Relaxed structures from a DFT study of Cl on O's site next to interstitial F in ZrO2 (P21/c)

They can include metastable forms and reference structures, such as a clean host or a free molecule. Learned potentials proposed many of the starting structures, and made any amorphous part.

A periodic cell (ClFO95Zr48, charge +2), relaxed in HSE06:
145
Lattice="-4.2653 -10.3944 -5.2491 4.2653 -10.3944 5.2491 -11.1837 5.1972 5.2491" pbc="T T T"
Zr -3.362 -10.16 -3.747
O -4.954 -9.045 -2.768
O -4.636 -11.718 -2.546
O -4.444 -6.5 -2.497
O -7.76 -9.554 -1.952
O -2.586 -14.67 -1.858
O -2.566 -4.227 -1.87
O -2.629 -9.502 -1.85
Zr -6.067 -5.435 -1.519
Zr -6.045 -10.609 -1.431
Zr -3.805 -13.221 -1.095
Zr -8.959 -8.029 -1.087
Zr -3.804 -8.015 -1.099
O -2.141 -12.072 -0.77
O -12.408 -6.885 -0.782
O -7.262 -6.923 -0.787
O -2.123 -6.877 -0.783
O -2.108 -17.237 -0.727
O -7.312 -11.981 -0.635
O -0.155 -19.439 -0.161
O -5.374 -14.324 -0.125
O -0.223 -14.297 -0.12
O -5.38 -9.153 -0.123
O -10.531 -9.137 -0.105
O -0.249 -9.123 -0.12
O -5.389 -3.963 -0.118
O -10.54 -3.946 -0.12
O -0.233 -3.913 -0.112
O -4.912 -11.667 0.129
O -10.063 -6.494 0.111
O -4.937 -6.489 0.124
O -8.16 -8.769 0.733
O -3 -3.602 0.716
O -8.213 -3.548 0.743
O -3.033 -13.914 0.766
O -3.047 -8.705 0.771
O -13.323 -3.502 0.792
Zr -1.191 -17.859 1.117
Zr -6.486 -12.764 1.135
Zr -1.342 -12.769 1.101
Zr -11.649 -7.585 1.101
Zr -6.502 -7.585 1.109
Zr -1.359 -7.571 1.087
Zr -1.288 -2.515 1.07
Zr -11.631 -2.372 1.111
Zr -6.576 -2.433 1.113
Zr -4.237 -15.381 1.522
Zr 0.94 -15.314 1.526
Zr -9.401 -10.194 1.54
Zr -4.231 -10.177 1.544
Zr 0.89 -10.151 1.512
Zr -9.423 -5 1.522
Zr -4.258 -4.995 1.526
Zr 0.934 -4.997 1.518
Zr -4.558 0.116 1.662
O -7.719 -6.134 1.843
O -2.542 -16.537 1.854
O -7.73 -11.344 1.917
O -2.541 -11.302 1.863
O -12.887 -6.128 1.851
O -2.56 -6.121 1.866
O -7.716 -0.904 1.855
F -2.885 -1.487 2.19
O -5.806 -14.274 2.505
O -0.671 -14.251 2.511
O -10.968 -9.066 2.502
O -5.805 -9.062 2.504
O -0.673 -9.05 2.517
O -10.983 -3.876 2.508
O -5.803 -3.858 2.498
O -0.645 -3.895 2.5
O -5.91 1.341 2.539
O -5.351 -16.946 2.735
O -5.364 -11.725 2.746
O -10.536 -6.527 2.738
O -5.371 -6.525 2.747
O -0.213 -6.521 2.734
O -10.519 -1.33 2.741
O -10.526 -11.735 2.76
O -0.205 -11.709 2.792
O -5.462 -1.321 2.814
O 1.774 -9.259 3.213
O -8.612 -4.256 3.341
O -8.607 -14.677 3.388
O -3.478 -14.699 3.392
O -8.619 -9.454 3.391
O -3.468 -9.481 3.412
O -3.463 -4.257 3.393
O -8.672 0.91 3.411
Zr -6.919 -15.819 3.722
Zr -12.072 -10.597 3.73
Zr -6.93 -10.602 3.734
Zr -1.796 -10.629 3.746
Zr -12.107 -5.421 3.724
Zr -6.939 -5.406 3.713
Zr -1.798 -5.404 3.726
Zr -12.083 -0.221 3.71
Zr -7.031 -0.222 3.801
Zr -9.779 -13.193 4.13
Zr -4.708 -13.224 4.135
Zr -9.84 -8 4.142
Zr -4.695 -8.011 4.148
Zr 0.449 -7.937 4.071
Zr -9.863 -2.843 4.131
Zr -9.84 2.408 4.14
Zr 0.409 -13.253 4.156
Zr -4.673 -2.815 4.179
O -8.128 -12.059 4.506
O -3.012 -12.105 4.462
O 2.12 -12.064 4.548
O -2.991 -6.877 4.475
O -8.161 -6.841 4.487
O -8.198 -1.68 4.502
O -6.259 -9.113 5.13
O -6.236 -3.927 5.111
O -1.045 -9.148 5.175
O -10.972 3.944 5.346
O -5.794 -11.66 5.37
O -0.733 -11.725 5.437
O -10.902 -11.598 5.372
O -10.977 -6.455 5.371
O -5.801 -6.461 5.361
O -0.636 -6.477 5.355
O -10.969 -1.26 5.366
O -5.848 -1.281 5.405
Cl 1.77 -10.255 5.554
O -9.04 -3.584 5.925
O -9.052 -8.689 6.001
O -3.916 -8.705 6.023
O -3.895 -3.526 6.013
O -9.074 1.68 6.013
O 1.319 -8.7 6.068
Zr -7.369 -7.563 6.34
Zr -2.239 -7.557 6.334
Zr -7.394 -2.403 6.351
Zr -5.102 -4.982 6.744
Zr -5.144 -10.168 6.766
O -8.581 -11.289 7.107
O -8.612 -6.131 7.145
O -3.421 -6.106 7.091
O -8.6 -0.945 7.118
O -6.668 -3.882 7.719
O -6.709 -9.041 7.754
O -6.232 -6.508 7.975
Zr -7.751 -5.338 8.874

A periodic cell (ClFO95Zr48), relaxed in HSE06:
145
Lattice="-4.2653 -10.3944 -5.2491 4.2653 -10.3944 5.2491 -11.1837 5.1972 5.2491" pbc="T T T"
Zr -3.357 -10.179 -3.731
O -4.957 -9.111 -2.764
O -4.482 -11.724 -2.5
O -4.526 -6.601 -2.534
O -7.72 -9.493 -1.856
O -2.625 -14.701 -1.834
O -2.625 -9.531 -1.831
O -2.86 -4.596 -1.739
Zr -6.051 -10.651 -1.467
Zr -6.088 -5.484 -1.541
Zr -3.807 -13.219 -1.092
Zr -8.955 -8.044 -1.115
Zr -3.817 -8.04 -1.104
O -2.095 -17.297 -0.799
O -2.099 -12.103 -0.798
O -2.064 -6.994 -0.825
O -12.406 -6.892 -0.789
O -7.256 -6.934 -0.785
O -7.305 -12.034 -0.635
O -0.175 -19.479 -0.133
O -5.383 -14.331 -0.124
O -0.241 -14.324 -0.119
O -10.521 -9.121 -0.13
O -5.374 -9.136 -0.098
O -0.225 -9.138 -0.132
O -5.468 -3.995 -0.102
O -0.213 -3.983 -0.091
O -10.53 -3.934 -0.115
O -4.915 -11.673 0.139
O -10.063 -6.465 0.116
O -4.912 -6.48 0.11
O -3.063 -3.432 0.681
O -3.06 -13.885 0.793
O -8.185 -8.711 0.793
O -3.056 -8.689 0.802
O -13.335 -3.478 0.811
O -8.224 -3.478 0.814
Zr -1.346 -17.988 1.091
Zr -6.499 -12.771 1.139
Zr -1.347 -12.765 1.077
Zr -11.637 -7.579 1.089
Zr -6.483 -7.58 1.108
Zr -1.34 -7.592 1.095
Zr -11.62 -2.378 1.111
Zr -6.524 -2.371 1.136
Zr -1.35 -2.355 1.155
Zr -4.259 -15.377 1.523
Zr 0.888 -15.407 1.529
Zr -9.391 -10.177 1.543
Zr -4.248 -10.175 1.538
Zr 0.933 -10.136 1.462
Zr -9.401 -4.991 1.528
Zr -4.239 -4.972 1.514
Zr 0.897 -4.977 1.512
Zr -4.156 0.158 1.519
O -2.561 -16.496 1.822
O -2.535 -11.28 1.823
O -12.836 -6.092 1.828
O -7.679 -6.083 1.825
O -2.527 -6.061 1.796
O -7.702 -0.887 1.833
O -7.705 -11.307 1.902
O -2.688 -1.174 2.149
O -5.816 -14.269 2.516
O -0.761 -14.276 2.495
O -10.964 -9.053 2.503
O -5.82 -9.054 2.519
O -0.672 -9.06 2.494
O -10.967 -3.868 2.505
O -5.812 -3.865 2.505
O -0.685 -3.83 2.496
O -5.772 1.299 2.472
O -5.359 -16.95 2.743
O -0.207 -11.751 2.745
O -10.508 -6.534 2.741
O -5.34 -6.517 2.73
O -0.218 -6.518 2.743
O -10.53 -1.329 2.75
O -10.511 -11.708 2.752
O -5.355 -11.728 2.761
O -5.387 -1.339 2.756
O 1.694 -9.412 3.307
O -8.623 -14.685 3.414
O -3.511 -14.729 3.429
O -8.651 -9.514 3.446
O -3.493 -9.508 3.421
O -8.647 -4.32 3.436
O -3.462 -4.257 3.372
O -8.614 0.929 3.408
Cl 2.549 -12.738 3.529
Zr -6.928 -15.819 3.722
Zr -12.084 -10.606 3.723
Zr -6.919 -10.598 3.747
Zr -1.784 -10.61 3.717
Zr -12.078 -5.418 3.713
Zr -6.93 -5.412 3.728
Zr -1.785 -5.411 3.719
Zr -12.129 -0.242 3.739
Zr -6.924 -0.201 3.713
Zr 0.21 -13.32 4.122
Zr 0.449 -8.004 4.14
Zr -9.84 -2.796 4.133
Zr -9.854 2.389 4.148
Zr -9.793 -13.173 4.152
Zr -4.689 -13.22 4.158
Zr -9.839 -8.015 4.154
Zr -4.691 -8.002 4.152
Zr -4.679 -2.801 4.16
O -2.969 -12.122 4.449
O -8.098 -6.959 4.415
O -2.971 -6.899 4.438
O -8.12 -1.691 4.43
O -8.108 -12.088 4.483
O -1.089 -9.162 5.104
O -6.262 -9.107 5.139
O -6.251 -3.917 5.124
F 2.021 -10.955 5.226
O -5.783 -6.456 5.348
O -10.952 -11.652 5.366
O -0.666 -11.723 5.367
O -5.791 -11.649 5.377
O -10.948 -6.459 5.357
O -0.655 -6.466 5.362
O -10.97 -1.273 5.363
O -5.805 -1.249 5.379
O -10.987 3.919 5.373
O -3.913 -8.69 6.023
O -3.912 -3.521 6.032
O -9.128 -3.376 6.021
O -9.084 1.713 6.036
O -9.116 -8.658 6.089
O 1.186 -8.648 6.059
Zr -2.201 -7.6 6.343
Zr -7.376 -2.348 6.327
Zr -7.388 -7.543 6.353
Zr -5.135 -10.153 6.775
O -8.415 -5.808 6.826
Zr -5.114 -4.992 6.764
O -8.558 -11.254 7.06
O -3.401 -6.1 7.072
O -8.559 -0.859 7.066
O -6.655 -9.075 7.742
O -6.668 -3.809 7.755
O -6.188 -6.478 7.979
Zr -7.762 -5.231 8.906

A periodic cell (ClFO95Zr48, charge -1, net moment 1 μB), relaxed in HSE06:
145
Lattice="-4.2653 -10.3944 -5.2491 4.2653 -10.3944 5.2491 -11.1837 5.1972 5.2491" pbc="T T T"
Zr -3.362 -10.181 -3.736
O -4.965 -9.113 -2.768
O -4.496 -11.724 -2.512
O -4.504 -6.605 -2.539
O -7.718 -9.497 -1.854
O -2.628 -14.701 -1.837
O -2.631 -9.541 -1.835
O -2.799 -4.628 -1.785
Zr -6.056 -10.658 -1.474
Zr -6.032 -5.436 -1.531
Zr -3.811 -13.218 -1.095
Zr -8.932 -8.031 -1.117
Zr -3.818 -8.04 -1.107
O -2.094 -17.3 -0.803
O -2.102 -12.103 -0.804
O -2.052 -7.018 -0.83
O -12.403 -6.898 -0.795
O -7.235 -6.929 -0.784
O -7.31 -12.032 -0.627
O -0.167 -19.476 -0.131
O -5.389 -14.327 -0.127
O -0.231 -14.321 -0.142
O -10.512 -9.117 -0.137
O -5.377 -9.14 -0.102
O -0.228 -9.148 -0.129
O -0.217 -3.984 -0.098
O -10.536 -3.939 -0.12
O -5.601 -3.987 -0.001
O -4.919 -11.674 0.132
O -10.059 -6.461 0.113
O -4.886 -6.489 0.12
O -3.071 -3.485 0.689
O -3.066 -13.883 0.784
O -8.185 -8.703 0.797
O -3.055 -8.696 0.799
O -13.331 -3.483 0.81
O -8.259 -3.444 0.84
Zr -1.355 -17.979 1.1
Zr -6.497 -12.773 1.14
Zr -1.341 -12.765 1.082
Zr -11.635 -7.58 1.08
Zr -6.483 -7.569 1.099
Zr -1.347 -7.59 1.095
Zr -11.609 -2.387 1.103
Zr -6.506 -2.371 1.138
Zr -1.374 -2.355 1.137
Zr -4.245 -15.374 1.532
Zr 0.902 -15.406 1.52
Zr -9.391 -10.176 1.536
Zr -4.25 -10.176 1.538
Zr 0.917 -10.153 1.471
Zr -9.397 -4.984 1.529
Zr -4.264 -4.978 1.532
Zr 0.888 -4.974 1.508
Zr -4.169 0.159 1.514
O -2.559 -16.498 1.826
O -2.561 -11.292 1.824
O -12.836 -6.094 1.821
O -7.679 -6.073 1.829
O -2.537 -6.074 1.808
O -7.707 -0.873 1.839
O -7.704 -11.302 1.896
O -2.72 -1.207 2.157
O -0.792 -14.303 2.438
O -5.821 -14.272 2.515
O -10.964 -9.055 2.491
O -5.825 -9.054 2.517
O -0.675 -9.055 2.492
O -10.971 -3.872 2.507
O -0.691 -3.829 2.49
O -5.771 1.301 2.469
O -5.819 -3.86 2.555
O -5.358 -16.95 2.742
O -0.243 -11.75 2.716
O -10.513 -11.707 2.75
O -10.51 -6.538 2.733
O -5.35 -6.52 2.738
O -0.218 -6.514 2.744
O -10.516 -1.338 2.744
O -5.36 -11.731 2.758
O -5.393 -1.338 2.766
O 1.678 -9.433 3.323
O -8.63 -14.694 3.419
O -3.51 -14.712 3.428
O -8.655 -9.52 3.445
O -3.496 -9.505 3.42
O -3.467 -4.26 3.388
O -8.621 0.928 3.414
O -8.657 -4.329 3.451
Cl 2.495 -12.712 3.565
Zr -6.926 -15.82 3.719
Zr -12.085 -10.605 3.72
Zr -6.918 -10.598 3.744
Zr -1.777 -10.623 3.716
Zr -12.081 -5.422 3.709
Zr -6.934 -5.409 3.739
Zr -1.788 -5.409 3.72
Zr -12.13 -0.247 3.717
Zr -6.93 -0.199 3.711
Zr 0.186 -13.399 4.142
Zr -9.839 -8.014 4.145
Zr 0.444 -8.003 4.14
Zr -9.846 -2.799 4.142
Zr -9.795 -13.172 4.154
Zr -4.683 -13.22 4.161
Zr -4.692 -8.008 4.153
Zr -4.686 -2.801 4.171
Zr -9.864 2.39 4.15
O -8.096 -6.963 4.414
O -2.977 -6.895 4.443
O -8.123 -1.697 4.434
O -8.101 -12.101 4.467
O -2.973 -12.116 4.453
O -6.264 -9.106 5.138
O -1.102 -9.142 5.097
O -6.259 -3.918 5.146
F 2.107 -10.889 5.3
O -10.942 -6.463 5.344
O -10.953 -11.653 5.359
O -0.675 -11.68 5.377
O -5.794 -11.641 5.37
O -5.786 -6.454 5.355
O -0.656 -6.458 5.361
O -10.968 -1.277 5.368
O -5.812 -1.249 5.383
O -10.966 3.908 5.37
O -3.918 -8.684 6.027
O -3.918 -3.518 6.044
O -9.136 -3.379 6.036
O -9.083 1.71 6.035
O -9.113 -8.65 6.082
O 1.168 -8.634 6.064
Zr -2.198 -7.599 6.34
Zr -7.385 -2.35 6.332
Zr -7.393 -7.543 6.359
Zr -5.134 -10.156 6.777
O -8.422 -5.814 6.83
Zr -5.119 -4.992 6.771
O -8.537 -11.266 7.026
O -3.404 -6.099 7.071
O -8.563 -0.856 7.065
O -6.66 -9.068 7.742
O -6.674 -3.807 7.762
O -6.198 -6.479 7.982
Zr -7.764 -5.23 8.916

A periodic cell (ClFO95Zr48, charge +2), relaxed in DD-r2SCAN (20.6% exact exchange):
145
Lattice="-4.2734 -10.3983 -5.2344 4.2734 -10.3983 5.2344 -11.1317 5.1992 5.2344" pbc="T T T"
Zr -3.366 -10.169 -3.734
O -4.956 -9.043 -2.754
O -4.629 -11.721 -2.544
O -4.427 -6.501 -2.494
O -7.754 -9.571 -1.939
O -2.573 -4.243 -1.852
O -2.601 -14.697 -1.834
O -2.646 -9.531 -1.822
Zr -6.05 -5.431 -1.512
Zr -6.032 -10.609 -1.427
Zr -3.8 -13.221 -1.092
Zr -8.935 -8.028 -1.084
Zr -3.796 -8.014 -1.094
O -2.12 -12.101 -0.786
O -12.356 -6.914 -0.799
O -7.225 -6.947 -0.801
O -2.102 -6.899 -0.798
O -2.089 -17.26 -0.737
O -7.283 -11.997 -0.638
O -0.157 -19.447 -0.156
O -5.366 -14.331 -0.118
O -0.229 -14.305 -0.112
O -5.37 -9.159 -0.116
O -10.506 -9.144 -0.097
O -0.256 -9.13 -0.113
O -10.516 -3.951 -0.112
O -5.38 -3.964 -0.11
O -0.236 -3.919 -0.108
O -4.887 -11.67 0.124
O -10.024 -6.496 0.107
O -4.912 -6.489 0.119
O -8.143 -8.758 0.746
O -2.995 -3.596 0.724
O -3.035 -13.9 0.784
O -3.05 -8.687 0.789
O -13.298 -3.479 0.814
O -8.205 -3.524 0.765
Zr -1.17 -17.865 1.114
Zr -6.459 -12.773 1.135
Zr -1.331 -12.781 1.101
Zr -11.608 -7.594 1.099
Zr -6.474 -7.594 1.107
Zr -1.348 -7.58 1.086
Zr -1.284 -2.517 1.068
Zr -11.59 -2.379 1.109
Zr -6.55 -2.442 1.113
Zr -4.218 -15.393 1.52
Zr 0.946 -15.323 1.523
Zr -9.367 -10.205 1.538
Zr -4.212 -10.187 1.54
Zr 0.892 -10.163 1.509
Zr -9.39 -5.008 1.519
Zr -4.239 -5.003 1.522
Zr 0.936 -5.003 1.514
Zr -4.548 0.105 1.664
O -2.511 -16.526 1.835
O -2.507 -11.284 1.84
O -12.825 -6.108 1.827
O -7.671 -6.117 1.818
O -2.53 -6.106 1.847
O -7.663 -0.877 1.828
O -7.685 -11.33 1.9
F -2.878 -1.498 2.186
O -5.784 -14.279 2.506
O -0.665 -14.255 2.512
O -10.932 -9.068 2.502
O -5.783 -9.065 2.504
O -0.668 -9.052 2.518
O -10.949 -3.878 2.508
O -5.781 -3.861 2.497
O -0.64 -3.893 2.5
O -5.889 1.342 2.543
O -5.314 -16.957 2.724
O -10.478 -11.742 2.749
O -5.327 -11.732 2.735
O -10.487 -6.533 2.727
O -5.335 -6.531 2.737
O -0.192 -6.525 2.722
O -10.468 -1.334 2.728
O -0.184 -11.713 2.781
O -5.437 -1.331 2.81
O 1.773 -9.281 3.22
O -8.583 -14.708 3.401
O -3.47 -14.728 3.405
O -8.595 -9.479 3.402
O -3.458 -9.507 3.424
O -8.588 -4.281 3.351
O -3.449 -4.273 3.4
O -8.655 0.883 3.426
Zr -6.881 -15.821 3.714
Zr -12.021 -10.595 3.72
Zr -6.892 -10.602 3.726
Zr -1.772 -10.629 3.738
Zr -12.055 -5.419 3.716
Zr -6.901 -5.404 3.704
Zr -1.774 -5.402 3.718
Zr -12.028 -0.216 3.701
Zr -6.998 -0.218 3.797
Zr -9.735 -13.195 4.117
Zr -4.678 -13.224 4.125
Zr 0.428 -13.249 4.148
Zr -9.796 -7.998 4.131
Zr -4.664 -8.009 4.137
Zr 0.465 -7.937 4.06
Zr -9.82 -2.841 4.121
Zr -9.795 2.413 4.129
Zr -4.642 -2.811 4.17
O -2.966 -12.134 4.431
O -2.945 -6.903 4.446
O -8.066 -12.089 4.476
O 2.141 -12.072 4.531
O -8.103 -6.864 4.457
O -8.137 -1.708 4.469
O -6.225 -9.119 5.122
O -6.203 -3.931 5.102
O -1.023 -9.155 5.169
O -5.754 -6.462 5.343
O -0.602 -6.478 5.339
O -10.907 -1.261 5.347
O -10.913 3.947 5.329
O -5.745 -11.662 5.351
O -0.7 -11.731 5.42
O -10.837 -11.601 5.35
O -10.916 -6.458 5.352
O -5.803 -1.281 5.39
Cl 1.795 -10.229 5.581
O -9.004 -3.569 5.925
O -9.016 -8.671 6.001
O -3.896 -8.685 6.03
O -3.875 -3.508 6.018
O -9.04 1.703 6.018
O 1.335 -8.686 6.069
Zr -7.319 -7.571 6.324
Zr -2.204 -7.566 6.32
Zr -7.345 -2.412 6.335
Zr -5.102 -10.178 6.747
Zr -5.061 -4.99 6.728
O -8.509 -11.272 7.068
O -8.547 -6.121 7.113
O -3.362 -6.086 7.054
O -8.531 -0.927 7.08
O -6.665 -9.042 7.737
O -6.621 -3.882 7.702
O -6.178 -6.513 7.951
Zr -7.698 -5.343 8.857

A periodic cell (ClFO95Zr48), relaxed in DD-r2SCAN (20.6% exact exchange):
145
Lattice="-4.2734 -10.3983 -5.2344 4.2734 -10.3983 5.2344 -11.1317 5.1992 5.2344" pbc="T T T"
Zr -3.367 -10.185 -3.723
O -4.967 -9.113 -2.755
O -4.476 -11.726 -2.502
O -4.518 -6.603 -2.535
O -2.645 -14.729 -1.811
O -2.645 -9.556 -1.807
O -7.719 -9.512 -1.839
O -2.868 -4.601 -1.727
Zr -6.04 -10.65 -1.461
Zr -6.08 -5.481 -1.538
Zr -3.805 -13.217 -1.091
Zr -8.938 -8.041 -1.116
Zr -3.814 -8.034 -1.104
O -2.079 -17.325 -0.819
O -2.083 -12.13 -0.819
O -7.225 -6.957 -0.802
O -2.05 -7.012 -0.845
O -12.361 -6.917 -0.808
O -7.28 -12.048 -0.634
O -0.183 -19.484 -0.13
O -5.38 -14.335 -0.119
O -0.251 -14.33 -0.115
O -10.501 -9.123 -0.127
O -5.368 -9.138 -0.093
O -0.235 -9.142 -0.128
O -5.466 -3.997 -0.097
O -0.226 -3.979 -0.089
O -10.511 -3.936 -0.109
O -4.895 -11.674 0.132
O -10.029 -6.464 0.107
O -4.894 -6.478 0.102
O -3.065 -3.424 0.683
O -3.067 -13.866 0.808
O -8.177 -8.692 0.807
O -3.063 -8.665 0.816
O -13.315 -3.452 0.83
O -8.219 -3.453 0.832
Zr -1.341 -17.998 1.085
Zr -6.477 -12.778 1.139
Zr -1.343 -12.772 1.07
Zr -11.602 -7.585 1.084
Zr -6.463 -7.585 1.105
Zr -1.334 -7.596 1.089
Zr -11.585 -2.382 1.107
Zr -6.504 -2.374 1.134
Zr -1.348 -2.359 1.15
Zr -4.246 -15.386 1.517
Zr 0.887 -15.413 1.52
Zr -9.363 -10.184 1.537
Zr -4.234 -10.181 1.531
Zr 0.933 -10.146 1.454
Zr -9.373 -4.996 1.522
Zr -4.226 -4.977 1.507
Zr 0.895 -4.981 1.505
Zr -4.133 0.149 1.511
O -2.534 -16.48 1.796
O -2.508 -11.259 1.795
O -12.779 -6.067 1.8
O -7.637 -6.06 1.799
O -2.501 -6.042 1.772
O -7.66 -0.861 1.805
O -7.664 -11.288 1.883
O -2.679 -1.185 2.153
O -5.799 -14.272 2.515
O -0.761 -14.278 2.491
O -10.934 -9.053 2.5
O -5.804 -9.053 2.517
O -0.67 -9.06 2.489
O -10.937 -3.865 2.503
O -5.795 -3.863 2.502
O -0.683 -3.827 2.493
O -5.754 1.301 2.468
O -5.328 -16.957 2.726
O -0.195 -11.754 2.727
O -10.468 -11.713 2.736
O -5.324 -11.732 2.747
O -10.465 -6.537 2.724
O -5.311 -6.519 2.717
O -0.203 -6.521 2.725
O -10.486 -1.328 2.733
O -5.36 -1.339 2.742
O 1.687 -9.436 3.306
O -3.508 -14.756 3.438
O -8.606 -14.713 3.425
O -3.488 -9.532 3.429
O -8.631 -4.344 3.445
O -3.452 -4.271 3.375
O -8.597 0.907 3.418
Cl 2.542 -12.727 3.522
O -8.633 -9.539 3.455
Zr -6.896 -15.818 3.711
Zr -12.039 -10.603 3.71
Zr -6.887 -10.595 3.737
Zr -1.767 -10.606 3.704
Zr -12.032 -5.412 3.7
Zr -6.899 -5.406 3.718
Zr -1.766 -5.406 3.707
Zr -12.084 -0.231 3.724
Zr -6.891 -0.194 3.7
Zr 0.214 -13.32 4.109
Zr -9.753 -13.169 4.138
Zr -4.663 -13.218 4.145
Zr -9.799 -8.012 4.139
Zr -4.665 -7.998 4.139
Zr 0.46 -8.002 4.123
Zr -9.801 -2.79 4.119
Zr -4.652 -2.792 4.147
Zr -9.814 2.397 4.134
O -2.927 -12.15 4.413
O -8.045 -6.981 4.38
O -2.933 -6.92 4.404
O -8.066 -1.716 4.393
O -8.052 -12.116 4.45
O -1.074 -9.165 5.092
O -6.234 -9.109 5.13
O -6.221 -3.917 5.112
F 2.034 -10.939 5.236
O -10.897 -11.652 5.342
O -0.64 -11.724 5.347
O -10.894 -6.458 5.333
O -5.742 -6.454 5.327
O -0.627 -6.464 5.338
O -10.916 -1.266 5.337
O -10.937 3.927 5.347
O -5.749 -11.648 5.354
O -5.766 -1.245 5.357
O -3.898 -8.668 6.024
O -3.897 -3.5 6.036
O -9.099 -3.355 6.021
O -9.057 1.742 6.039
O -9.083 -8.64 6.082
O 1.191 -8.636 6.053
Zr -2.17 -7.608 6.323
Zr -7.344 -7.549 6.331
Zr -7.334 -2.353 6.307
Zr -5.076 -4.996 6.743
Zr -5.1 -10.16 6.754
O -8.354 -5.798 6.784
O -8.495 -11.232 7.019
O -3.352 -6.081 7.032
O -8.495 -0.834 7.022
O -6.619 -9.075 7.724
O -6.627 -3.806 7.735
O -6.141 -6.482 7.951
Zr -7.707 -5.224 8.884

A periodic cell (ClFO95Zr48, charge -1, net moment 1 μB), relaxed in DD-r2SCAN (20.6% exact exchange):
145
Lattice="-4.2734 -10.3983 -5.2344 4.2734 -10.3983 5.2344 -11.1317 5.1992 5.2344" pbc="T T T"
Zr -3.371 -10.188 -3.729
O -4.973 -9.116 -2.759
O -4.488 -11.729 -2.514
O -4.497 -6.608 -2.541
O -2.647 -14.73 -1.816
O -2.651 -9.568 -1.813
O -7.715 -9.515 -1.837
O -2.805 -4.638 -1.775
Zr -6.044 -10.658 -1.468
Zr -6.023 -5.434 -1.529
Zr -3.808 -13.218 -1.095
Zr -8.914 -8.029 -1.119
Zr -3.813 -8.036 -1.107
O -2.036 -7.039 -0.853
O -2.077 -17.329 -0.824
O -2.085 -12.131 -0.827
O -12.357 -6.924 -0.815
O -7.203 -6.95 -0.802
O -7.284 -12.048 -0.627
O -0.176 -19.483 -0.128
O -5.385 -14.332 -0.122
O -0.24 -14.328 -0.141
O -0.237 -9.153 -0.126
O -10.491 -9.121 -0.135
O -5.37 -9.143 -0.098
O -0.228 -3.982 -0.097
O -10.515 -3.943 -0.116
O -5.596 -3.998 0.005
O -4.898 -11.676 0.124
O -10.025 -6.461 0.103
O -4.867 -6.487 0.11
O -3.07 -3.478 0.693
O -3.073 -13.866 0.797
O -8.176 -8.684 0.81
O -3.061 -8.673 0.812
O -13.312 -3.457 0.828
O -8.252 -3.422 0.856
Zr -1.347 -17.99 1.093
Zr -6.474 -12.781 1.139
Zr -1.334 -12.773 1.074
Zr -11.599 -7.587 1.074
Zr -6.461 -7.576 1.095
Zr -1.338 -7.595 1.087
Zr -11.574 -2.391 1.098
Zr -6.486 -2.376 1.136
Zr -1.371 -2.361 1.132
Zr -4.232 -15.384 1.524
Zr 0.903 -15.412 1.51
Zr -9.361 -10.185 1.529
Zr -4.235 -10.182 1.531
Zr 0.918 -10.164 1.463
Zr -9.368 -4.991 1.521
Zr -4.25 -4.984 1.526
Zr 0.888 -4.98 1.5
Zr -4.145 0.149 1.505
O -2.534 -16.485 1.8
O -2.534 -11.272 1.795
O -12.779 -6.07 1.791
O -7.636 -6.052 1.803
O -2.511 -6.056 1.784
O -7.663 -0.849 1.81
O -7.661 -11.282 1.874
O -2.707 -1.216 2.158
O -0.788 -14.305 2.429
O -5.802 -14.276 2.513
O -10.932 -9.055 2.485
O -5.808 -9.053 2.514
O -0.673 -9.055 2.487
O -10.939 -3.871 2.504
O -0.688 -3.828 2.487
O -5.751 1.302 2.464
O -5.801 -3.858 2.552
O -5.327 -16.958 2.724
O -0.23 -11.75 2.696
O -10.468 -11.713 2.733
O -5.328 -11.736 2.744
O -10.466 -6.541 2.715
O -5.32 -6.523 2.724
O -0.201 -6.518 2.726
O -10.471 -1.339 2.727
O -5.364 -1.339 2.753
O 1.673 -9.457 3.32
O -8.613 -14.724 3.43
O -3.504 -14.741 3.435
O -3.49 -9.529 3.427
O -3.457 -4.275 3.392
O -8.603 0.904 3.424
Cl 2.495 -12.707 3.549
O -8.637 -9.547 3.453
O -8.64 -4.354 3.46
Zr -6.893 -15.821 3.707
Zr -12.038 -10.603 3.706
Zr -6.886 -10.596 3.733
Zr -1.758 -10.62 3.703
Zr -12.033 -5.417 3.695
Zr -6.903 -5.405 3.73
Zr -1.768 -5.406 3.707
Zr -12.083 -0.237 3.702
Zr -6.895 -0.193 3.698
Zr 0.194 -13.396 4.13
Zr -9.755 -13.17 4.139
Zr -4.656 -13.219 4.148
Zr -9.798 -8.011 4.128
Zr -4.666 -8.004 4.14
Zr 0.456 -8.002 4.122
Zr -9.805 -2.795 4.127
Zr -9.823 2.396 4.135
Zr -4.658 -2.793 4.158
O -8.043 -12.132 4.43
O -2.933 -12.146 4.417
O -8.041 -6.987 4.378
O -2.938 -6.917 4.409
O -8.067 -1.724 4.396
O -6.235 -9.109 5.128
O -1.086 -9.145 5.084
O -6.228 -3.919 5.134
O -10.897 -11.655 5.335
O -5.752 -11.642 5.347
F 2.108 -10.885 5.298
O -10.887 -6.463 5.318
O -5.745 -6.454 5.333
O -0.627 -6.458 5.336
O -10.912 -1.271 5.341
O -10.919 3.917 5.344
O -0.655 -11.68 5.359
O -5.772 -1.246 5.361
O -3.901 -8.664 6.028
O -3.902 -3.495 6.049
O -9.106 -3.359 6.035
O -9.055 1.738 6.037
O -9.08 -8.634 6.072
O 1.177 -8.626 6.056
Zr -7.349 -7.551 6.337
Zr -2.167 -7.608 6.32
Zr -7.342 -2.357 6.311
Zr -5.08 -4.998 6.75
Zr -5.098 -10.165 6.755
O -8.359 -5.803 6.786
O -8.47 -11.243 6.982
O -3.353 -6.08 7.03
O -8.497 -0.831 7.02
O -6.62 -9.071 7.723
O -6.632 -3.805 7.743
O -6.149 -6.484 7.953
Zr -7.709 -5.226 8.892
